Formula, Space group, System, measured, Theory, Remark, Static permittivity
ZrSn2N4, R3m, -, -, PBEsol, doubtful, 23.9
Cs₂GeHgSe₄, I4̄2m, -, -, r2SCAN, -, 9.6
orthorhombic LaYO3, Pnma, +1.2% biaxial strain in the (001) plane, "LaYO3 (Pnma): static permittivity = 29 (film, La2O3 and Y2O3 combined 1:1)", PBEsol, -, 38.2
AlIrMgZr, F4̄3m, -, -, PBEsol, -, 37.2